Calculated properties

monoclinic Ga₄O₃(BO₃)₂ in C2/m by r2SCAN => atomic volume 11.8 A^3/atom
tetragonal Sr₅AuZn₄ in P4/mmm by r2SCAN => width of the hyperbolic frequency range 0.00 eV, average interband ε₂ between 800 and 2500 nm 25
CaY in R-3m by r2SCAN => magnetisation μ0M 0.099 T, spin polarisation P(EF) -10 %
monoclinic Na₂NiPuO₆ in P2₁/c by r²SCAN+U => μ_Ni 1.05 Bohr magnetons, μ_Pu 1.23 Bohr magnetons
hexagonal ordered Mg₁.₅Cd₁.₅Rh in P-62m by r2SCAN => real part of the relative permittivity at 633 nm -10, imaginary part of the dielectric function at 633 nm 17
orthorhombic Ca₅Ag₂Si₂ in Cmce by r2SCAN => electronic DOS at the Fermi energy 0.53 per eV per atom
triclinic C₂₈H₂₆Mn₂N₄O₁₀ in P-1 by HSE06 => theoretical band gap 2.68 eV
tetragonal CaYAg₂ in P4/mmm by r2SCAN => maximum ρλ over the transport axes 10.8 ×10⁻¹⁶ Ω m²